First-principles data

With GGA-PBEsol, we obtain for Ag4Ge2S4TeSe [Cm, No. 8] (biaxial ε_∥ = -1%, (001) plane) (remark: doubtful) a hole mass (harmonic mean over directions) of 0.685 m_e.
With rev-vdW-DF2, we obtain for Sn4Se5S3 [Pm, No. 6] a hole mass (harmonic mean over directions) of 0.573 m_e.
With r²SCAN, we obtain for chalcopyrite LiGaSe2 a hole mass (harmonic mean over directions) of 0.491 m_e.
Calculations on CaGa2SSe3 [P1, No. 1] with mBJ yield a hole mass (harmonic mean over directions) of 1.345 m_e.